monoclinic Ag2Cr2GeS6 (space group C2/m) by r2SCAN meta-GGA -> largest sphere-integrated spin magnetic moment 2.66 μ_B
CrPd3 (space group I4/mmm) by r2SCAN meta-GGA -> largest sphere-integrated spin magnetic moment 3.35 μ_B
TlAgScCl6 (space group C2) by r2SCAN+rVV10 -> largest sphere-integrated spin magnetic moment 0.36 μ_B
triclinic Li4FeNbTe2O12 (space group P1) by r2SCAN+U -> largest sphere-integrated spin magnetic moment 3.97 μ_B
monoclinic Ba3ZrV2O9 (space group C2) by r2SCAN+U -> largest sphere-integrated spin magnetic moment 0.75 μ_B, energy change from the most favourable altermagnetic order to the most favourable competing order -17 meV per magnetic atom
monoclinic MnV4O12 (space group C2) by r2SCAN+U -> largest sphere-integrated spin magnetic moment 2.51 μ_B
rhombohedral NiGeO3 (space group R-3) by r2SCAN+U -> largest sphere-integrated spin magnetic moment 1.70 μ_B
rocksalt PuTe by r2SCAN+rVV10 -> largest sphere-integrated spin magnetic moment 5.29 μ_B
MnPt6Ge (space group P4/mmm) by r2SCAN meta-GGA -> largest sphere-integrated spin magnetic moment 4.19 μ_B
monoclinic Ce5Ta2O12 (space group C2/m) by r2SCAN+U -> largest sphere-integrated spin magnetic moment 0.98 μ_B
tetragonal HfNbMnFe (space group P4mm) by r2SCAN meta-GGA -> largest sphere-integrated spin magnetic moment 1.23 μ_B
MnIr4Ga3 (space group Pmmm) by r2SCAN meta-GGA -> largest sphere-integrated spin magnetic moment 3.89 μ_B
tetragonal CmOCl (space group P4/nmm) by r2SCAN meta-GGA -> largest sphere-integrated spin magnetic moment 6.37 μ_B
tetragonal ScTi2Nb (space group P4/mmm) by r2SCAN meta-GGA -> largest sphere-integrated spin magnetic moment 0.89 μ_B
Ta5VSn2 (space group P-4m2) by r2SCAN meta-GGA -> largest sphere-integrated spin magnetic moment 1.32 μ_B
tetragonal Sc2TiSnN (space group P4/mmm) by r2SCAN meta-GGA -> largest sphere-integrated spin magnetic moment 0.61 μ_B
La4Co2Sn5 (space group C2/m) by r2SCAN meta-GGA -> largest sphere-integrated spin magnetic moment 1.67 μ_B
trigonal CoHfBr6 (space group P-31c) by r2SCAN+U+rVV10 -> largest sphere-integrated spin magnetic moment 2.67 μ_B
orthorhombic Y7Co2S2 (space group Imm2) by r2SCAN meta-GGA -> largest sphere-integrated spin magnetic moment 1.32 μ_B, energy change from the most favourable altermagnetic order to the most favourable competing order -0.5 meV per magnetic atom
rhombohedral BiFeF6 (space group R-3) by r2SCAN+U -> largest sphere-integrated spin magnetic moment 4.10 μ_B
tetragonal La2FeRhSi2 (space group P-4m2) by r2SCAN meta-GGA -> largest sphere-integrated spin magnetic moment 2.30 μ_B
tetragonal VCrCo (space group P4/nmm) by r2SCAN meta-GGA -> largest sphere-integrated spin magnetic moment 1.88 μ_B
orthorhombic LaFeGa4 (space group Cmcm) by r2SCAN meta-GGA -> largest sphere-integrated spin magnetic moment 2.37 μ_B
Zr3MnRu2 (space group P4/mmm) by r2SCAN meta-GGA -> largest sphere-integrated spin magnetic moment 3.13 μ_B